With r2SCAN+rVV10 with HSE06 band edges, we obtain for monoclinic Ba2TiO4 (010) on tetragonal BaTe2 (101) a barrier height for holes going from the film to the substrate of -2.33 eV and a barrier height for electrons going from the substrate to the film of 2.35 eV.